Computed values

| Formula | Space group | Case | Method | Calculated gap between filled and empty levels [eV] |
|---|---|---|---|---|
| monoclinic GeSi<sub>5</sub>C<sub>5</sub>Sn | P2, no. 3 | P<sub>Si</sub> center (next to 4 C), 1 in 10 | PBEsol | 0.000 |
| monoclinic ZnSnGe<sub>2</sub>O<sub>7</sub> | C2, no. 5 | Zn<sub>Ge</sub><sup>0</sup> center, 33-atom cell | PBEsol | 0.026 |
| Cd3Hg2SeTe4 | R3m | - | SOGGA | 0.000 |
| monoclinic P<sub>2</sub>Se | P2<sub>1</sub>/m, no. 11 | S<sub>P</sub> center (next to 3 P), 1 in 16 | LDA | 0.000 |